Within BEEF-vdW, Pb$_{2}$P$_{3}$O$_{10}$ (space group Cm) is found to have a near-Fermi-level density of states (DOS, window half-width ≈ 0.4 eV) of 0.329 states/eV per atom. Within r2SCAN meta-GGA, NiWSe$_{4}$ (space group P2/c) ([100] axis strained uniaxially by +0.75%) is found to have a near-Fermi-level density of states (DOS, window half-width ≈ 0.4 eV) of 0.624 states/eV per atom, an energy difference ΔE with respect to the unstrained lattice of 0.273 meV per atom and a σ$_{uniaxial}$ (tensile > 0) of 0.606 GPa. MoCo2 (space group I41/amd) (on the lattice of TaCo2) was studied in DFT (PBEsol), where its near-Fermi-level density of states (DOS, window half-width ≈ 0.4 eV) equals 1.295 states/eV per atom, its spin polarisation near the Fermi level equals 1.54 % and its maximum site-projected spin moment equals 0.378 Bohr magnetons. NbW2Mo8 (space group C2/m) was studied in DFT (PBEsol), where its near-Fermi-level density of states (DOS, window half-width ≈ 0.4 eV) equals 0.566 states/eV per atom. Within DFT-LDA, Cr$_{2}$Te$_{2}$BrI (space group Pmm2) (spin polarisation off) is found to have a near-Fermi-level density of states (DOS, window half-width ≈ 0.4 eV) of 1.669 states/eV per atom. Within TM, Mo2WCo5Ni4 (space group Pmm2) (at 4 GPa) is found to have a near-Fermi-level density of states (DOS, window half-width ≈ 0.4 eV) of 1.138 states/eV per atom. Within r2SCAN meta-GGA, TaSTe (space group F-43m) (on the lattice of HfSTe) is found to have a near-Fermi-level density of states (DOS, window half-width ≈ 0.4 eV) of 0.671 states/eV per atom, an elastic tensor component C$_{11}$ of 12.43 GPa, an elastic tensor component C$_{12}$ of 32.99 GPa and an elastic tensor component C$_{44}$ of -15.03 GPa. In$_{3}$S$_{4}$ (space group Fd-3m) ([001] axis strained uniaxially by +0.5%) was studied in r2SCAN meta-GGA, where its near-Fermi-level density of states (DOS, window half-width ≈ 0.4 eV) equals 0.329 states/eV per atom, its energy difference ΔE with respect to the unstrained lattice equals 0.055 meV per atom and its σ$_{uniaxial}$ (tensile > 0) equals 0.145 GPa. NbW$_{2}$Al (space group P4/mmm) (ordered P4/mmm structure with 33% unlike-atom pairs) was studied in r²SCAN+SOC, where its near-Fermi-level density of states (DOS, window half-width ≈ 0.4 eV) equals 0.639 states/eV per atom and its energy per atom referenced to the I4/mmm atomic arrangement equals -74.76 meV per atom. Within DFT (PBEsol), Ag$_{12}$In$_{3}$Bi (space group Im-3m) ([001] axis strained uniaxially by -3.6%) (remark: doubtful: the k-mesh, or the interpolation on it, may be too coarse) is found to have a near-Fermi-level density of states (DOS, window half-width ≈ 0.4 eV) of 0.298 states/eV per atom. Ti$_{9}$Hg$_{3}$CN$_{2}$ (space group P-3m1) (using the Ti$_{9}$Zn$_{3}$CN$_{2}$ cell parameters) was studied in HSE06 hybrid DFT, where its near-Fermi-level density of states (DOS, window half-width ≈ 0.4 eV) equals 0.553 states/eV per atom. Within r2SCAN meta-GGA, Hf2CoNiSi2Ge2 (space group P1) (P1 order with 38% unlike pairs) is found to have a near-Fermi-level density of states (DOS, window half-width ≈ 0.4 eV) of 0.359 states/eV per atom and a relative energy vs. the Pm ordering with 75% heteroatomic pairs of -4.933 meV per atom.